Calculated properties

Q: What does DFT (PBEsol) give for GaBP2 in P3m1?
A: The energy of formation is -0.15 eV/atom.